DFT results

Compound, Case, Functional, Remark, Ru solute magnetic moment [Bohr magnetons]
Ru at the Σ5 (210)[001] symmetric tilt grain boundary of Cu (fcc), "substitutional (Cu replaced), solute loading 3.5 atoms per nm²", DFT (PBEsol), the functionals differ on the solute's moment, 0.00